At the DFT-PBEsol level, InSbSe4 (P-1, #2) shows an E_form of -0.24 eV/atom.

According to SevenNet-l3i5 (machine-learned potential), MnHf2Te4 (C2/m, #12) has a compression modulus of 43 GPa.

At the PET-OMat-S (machine-learned potential) level, NbSeTe (P1, #1) (remark: doubtful: it includes the strain energy of another functional's geometry) shows an E_form of -0.62 eV/atom.

At the PET-OMat-S+D3(BJ) (machine-learned potential) level, Ga5In2P7 (R3m, #160) shows a lowest q = 0 optical phonon frequency ν_opt (minus sign if imaginary) of 36.24 cm^-1.

At the DFT-PBEsol level, Cu5La (F-43m, #216) shows a density of electronic states g(E) within roughly 0.2 eV on either side of the Fermi level of 0.491 states/eV per atom, a GH of 32.33 GPa, a Young's modulus (Voigt–Reuss–Hill average) of 88.63 GPa, an elastic tensor component C11 of 159.2 GPa, an elastic tensor component C12 of 91.62 GPa and an elastic tensor component C44 of 31.39 GPa.

At the SCAN level, Nb2MoO8 (Cmm2) (on the lattice of V2MoO8) (remark: doubtful) shows a reciprocal of the direction-averaged inverse hole effective mass of 2.078 m0.

At the DFT-PBEsol level, Zn2Cd5Se7 (R3m, #160) (biaxially strained by +1% in the (0001) plane) shows a V/N of 26.8 Å3/atom.

At the rVV10 level, O (oxygen) (Cmcm, #63) (relaxed from Cmcm) shows a computed bandgap of 0.92 eV.

At the Stillinger-Weber (force field) level, ordered Hg0.375Cd0.625S0.875Se0.125 (P3m1, #156) (remark: without LO-TO splitting) shows a highest-frequency Γ mode without LO–TO splitting of 373 cm^-1.

According to DFT (LDA), CuZnO2 (P3m1) (+2% uniaxial strain along [1-100]) has a V/N of 11.1 Å3/atom.

At the DFT-PBEsol level, CoWTaTi (F-43m, #216) (remark: without LO-TO splitting) shows a highest-frequency Γ mode without LO–TO splitting of 257 cm^-1.

According to TASK, AgCr3O8 (C2/m, #12) has a maximum site-projected spin moment of 2.833 μB.

At the WC level, Ga2NiRh4Cr (P4/mmm, #123) shows a magnetic moment per atom of 0.42 μB/atom.

At the DFT-PBEsol level, In2SiSTe2 (I4mm, #107) shows an a-axis length of 4.079 Å, a c lattice constant of 19.73 Å, a calculated density of 5.516 g/cc and an average nearest-neighbour interatomic distance of 2.677 Å.

At the DFT (r2SCAN) level, Cr2VTi3N2 (P-3m1, #164) (remark: doubtful) shows a calculated density of 5.388 g/cc, an average nearest-neighbour interatomic distance of 2.234 Å, an a-axis length of 2.930 Å, a c lattice constant of 27.07 Å and a mean distance d_avg of the 12 nearest atoms from the Cr site of 2.852 Å.

At the HSE06@PBE level, a freestanding sheet of Sb2SeS2 (biaxial in-plane strain ε = +3%) shows a computed bandgap of 1.46 eV.